First-principles data

With r2SCAN+U, we obtain for V2ScSr3O9 (P-3m1, No. 164) an Im ε_inter at ħω = 3 eV of 4.9 and an Im ε_inter at ħω = 5 eV of 3.6.

With DFT (r2SCAN), we obtain for ordered PtCd0.5Zn0.5 (P4/mmm, No. 123) an Im ε_inter at ħω = 0.5 eV of 12, an Im ε_inter at ħω = 0.75 eV of 10, an Im ε_inter at ħω = 1 eV of 13, an Im ε_inter at ħω = 1.25 eV of 17, an Im ε_inter at ħω = 1.5 eV of 18 and an Im ε_inter at ħω = 2 eV of 15.

With DFT (r2SCAN), we obtain for RhLaGeF (P4/nmm, No. 129) an Im ε_inter at ħω = 3 eV of 7.3 and an Im ε_inter at ħω = 5 eV of 5.0.

With DFT (r2SCAN), we obtain for Ir9Sc2Y (R-3m, No. 166) an Im ε_inter at ħω = 3 eV of 18 and an Im ε_inter at ħω = 5 eV of 9.0.

With DFT (r2SCAN), we obtain for Pd2Y2Si3 (Cmcm, No. 63) an Im ε_inter at ħω = 0.5 eV of 42, an Im ε_inter at ħω = 0.75 eV of 22, an Im ε_inter at ħω = 1 eV of 23, an Im ε_inter at ħω = 1.25 eV of 23, an Im ε_inter at ħω = 1.5 eV of 21 and an Im ε_inter at ħω = 2 eV of 19.

Calculations on IrLaPO (P4/nmm, No. 129) with DFT (r2SCAN) yield an Im ε_inter at ħω = 0.5 eV of 1.1, an Im ε_inter at ħω = 0.75 eV of 4.0, an Im ε_inter at ħω = 1 eV of 3.9, an Im ε_inter at ħω = 1.25 eV of 5.0, an Im ε_inter at ħω = 1.5 eV of 6.2 and an Im ε_inter at ħω = 2 eV of 4.6.

With DFT (r2SCAN), we obtain for AgMg3Sr (P2_1/m, No. 11) an Im ε_inter at ħω = 3 eV of 5.0 and an Im ε_inter at ħω = 5 eV of 1.4.

Calculations on Y2Ru12Si7 (P-6) with DFT (r2SCAN) yield an Im ε_inter at ħω = 0.5 eV of 104, an Im ε_inter at ħω = 0.75 eV of 59, an Im ε_inter at ħω = 1 eV of 45, an Im ε_inter at ħω = 1.25 eV of 33, an Im ε_inter at ħω = 1.5 eV of 25 and an Im ε_inter at ħω = 2 eV of 25.